| compound | space group | method | D_calc [g/cm^3] | average distance from each atom to its closest neighbor [Å] | cell length a [Å] | b lattice parameter [Å] | cell length c [Å] | mean Se–neighbor distance (4 nearest neighbors) [Å] |
|---|---|---|---|---|---|---|---|---|
| Zn₄Cd₆S₆Te₃Se | P1, No. 1 | PBEsol | 5.248 | 2.457 | 7.095 | 8.302 | 9.358 | 2.627 |